With r²SCAN+U, we obtain for Y3Mn2Sb3O14 (R-3m) an electron effective mass in the ab plane of 0.40 m_0 and an electron effective mass along c of 0.46 m_0. Calculations on Pt2Bi3Sb (No. 4) with r²SCAN+rVV10 yield a plasma frequency ωp of 2.80 eV, a √⟨v_F²⟩ of 5.63 ×10⁵ m/s, a figure of merit ρ0λ of 38.3 ×10⁻¹⁶ Ω m², an ωp,min of 2.72 eV, a plasma frequency along the direction where it is highest of 2.89 eV and a resistivity–mean free path product along the best axis of 36.5 ×10⁻¹⁶ Ω m². With r²SCAN+U, we obtain for MnCr3(PO4)4 (No. 6) a Nv at room temperature of 8.5e+19 cm⁻³, a VB1–VB2 splitting in the spin channel of the VBM of 0.11 eV and a ΔE to VB top of opposite spin of 0.09 eV. With r2SCAN meta-GGA, we obtain for HfPt5As (No. 123) a real dielectric function ε1(633 nm) of 13 and an ε2 at 633 nm of 26. With r2SCAN meta-GGA, we obtain for Sc3OsO (No. 63) an unscreened Drude ħω_p of 2.47 eV, a smallest eigenvalue of the unscreened plasma frequency tensor of 1.70 eV, a lowest plasmon energy ħω_pl of 13.12 eV, a fraction of incident sunlight absorbed by an opaque specimen of 52 %, a luminous transmittance T_lum for a 10 nm thin film of 27 % and a hyperbolic bandwidth of 0.00 eV. With r²SCAN+rVV10, we obtain for C18H14BrNO (No. 4) a volume of 9.8 Å³/atom. Calculations on LaBO3 (Ama2) with r2SCAN meta-GGA yield a convex hull distance ΔE_hull of 82 meV atom⁻¹, a cohesion energy of 6.99 eV/atom and a mass density of 4.76 g cm⁻³. In the lab, LaBO3 (high-temperature monoclinic, P21/m) shows a density of 5.06 g/cm³ (directly measured density). With r2SCAN meta-GGA, we obtain for Bi2MoO6 (Pbca) a hole effective mass along the b axis of 2.3 m_0, an effective mass of holes in the a direction of 2.7 m_0 and a hole effective mass along the c axis of 3.1 m_0. With r2SCAN meta-GGA, we obtain for ZrPd3Au3 (No. 176) an imaginary part of the interband dielectric function at 0.5 eV of 91, an imaginary part of the interband dielectric function at 0.75 eV of 67, an imaginary part of the interband dielectric function at 1 eV of 38, an imaginary part of the interband dielectric function at 1.25 eV of 31, an imaginary part of the interband dielectric function at 1.5 eV of 30 and an imaginary part of the interband dielectric function at 2 eV of 24. With r2SCAN meta-GGA, we obtain for Sc3Pd2Si4 (C2/m) a C46 of -5.6 GPa. With r2SCAN meta-GGA, we obtain for Rh2Ga2Ge (No. 164) an imaginary part of the interband dielectric function at 3 eV of 13 and an imaginary part of the interband dielectric function at 5 eV of 9.8. With r2SCAN meta-GGA, we obtain for ScZrCS (No. 186) a first-neighbor distance r(Zr–C) of 2.32 angstrom, a first-neighbor distance r(Sc–C) of 2.34 angstrom and a first-neighbor distance r(Sc–S) of 2.67 angstrom.